| Compound | Symmetry | System | Functional | Result |
|---|---|---|---|---|
| Cr | Fm-3m | - | r²SCAN-L | density of states within about 0.2 eV of the Fermi level 1.823 states/eV per atom; mean Fermi velocity 3.155 10⁵ m/s; energy relative to the bcc structure 422.2 meV/atom |
| WTiS₂Se₂ | P-6m2 | ε_biax = -2.4% in the (0001) plane | rev-vdW-DF2 | volume 19.0 Å³ per atom |
| KAt | Fm-3m | - | DSH | calculated band gap 5.25 eV |
| C11H15CuCl2N2O2 | P1 | on the lattice of C11H15AuCl2N2O2 | HSE06+D3(BJ) | calculated smallest direct gap 1.551 eV; hole mass (harmonic mean over directions) 4.033 m_e |